{"compound": "Ca₄MgGa₃", "space_group": "P4/mmm", "system": "Ge-on-Ga substitution (site 1 of 3), on 1 of 12 sublattice sites", "method": "DFT-r2SCAN", "density of electronic states g(E) within roughly 0.4 eV on either side of the Fermi level [states/eV per atom]": 0.428}
{"compound": "Nb₃Al₂C", "space_group": "P4₁32", "system": "Cr-on-Nb substitution, on 1 of 24 sublattice sites", "method": "DFT-r2SCAN", "remark": "doubtful", "substitution energy [eV]": 1.29}
{"compound": "Ga2Al3P3Sb2", "space_group": "Cm", "method": "LMBJ", "calculated largest energy gap near the Fermi level [eV]": 1.229, "calculated energy gap between occupied and unoccupied states [eV]": 1.229}
{"compound": "RuIr₃", "space_group": "P6₃/mmc", "system": "Co-on-Ru substitution, on 1 of 6 sublattice sites", "method": "HSE12s", "density of electronic states g(E) within roughly 0.4 eV on either side of the Fermi level [states/eV per atom]": 0.780, "near-E_F spin polarization [%]": 20.37, "cell spin magnetic moment [μ_B]": 2.64, "maximum spin magnetic moment on a single atom [μ_B]": 2.629}
{"compound": "Cd₂Zn₃STe₄", "space_group": "R3m", "system": "(112̄0) facet, 6.5 Å slab", "method": "DFT (LDA)", "electron affinity (EA) [eV]": 3.92}
{"compound": "AgCrO₃F", "space_group": "C2/m", "system": "two-dimensional structure, 2-layer stack", "method": "HSE06+D3", "cleavage energy [J/m^2]": 0.41}
{"compound": "wurtzite-stannite Cu₂HgGeS₄", "space_group": "Pmn2₁", "system": "P-on-S substitution (site 3 of 3), on 1 of 16 sublattice sites", "method": "DFT-HSE06", "calculated largest energy gap near the Fermi level [eV]": 1.068, "calculated energy gap between occupied and unoccupied states [eV]": 0.000, "experimental value": "undoped Cu2HgGeS4 (high-temperature orthorhombic, Pmn21): band gap = 1.6 eV"}
{"compound": "Ba₇In₃O₂", "space_group": "P2/m", "system": "La-on-Ba substitution (site 3 of 4), on 1 of 14 sublattice sites", "method": "DFT-r2SCAN", "density of electronic states g(E) within roughly 0.4 eV on either side of the Fermi level [states/eV per atom]": 0.487}
{"compound": "PdNi3Ga3Al", "space_group": "R3", "system": "neutral Al vacancy, 32-atom cell, from the pure elements", "method": "DFT-PBEsol", "ΔE_f [eV]": 3.00}
{"compound": "Rb₂RuCl₅Br", "space_group": "I4mm", "method": "DFT-r2SCAN", "remark": "doubtful: the run may have ended in a false, metastable or unconverged electronic or spin state", "density of electronic states g(E) within roughly 0.2 eV on either side of the Fermi level [states/eV per atom]": 0.495, "near-E_F spin polarization [%]": -100}
{"compound": "Sc6Rh5Ge", "space_group": "Immm", "system": "(001) surface, 20.5 Å film", "method": "BEEF-vdW", "density of electronic states g(E) within roughly 0.2 eV on either side of the Fermi level [states/eV per atom]": 0.597}
{"compound": "Mg₂IrAl₃", "space_group": "R3̄m", "system": "neutral Mg-on-Al antisite, 24-atom cell, μ_i = μ_i(pure element)", "method": "DFT-PBEsol", "ΔE_f [eV]": 0.46}